Calculated properties

1. Al₃ZnCo₂ [P4/mmm], (101) facet, 8.2 Å slab: PBEsol+DMFT largest lasting moment of a d shell in the paramagnet 0.433 μB, largest instantaneous moment of a d shell 1.388 μB, mass enhancement of the quasiparticles 1.547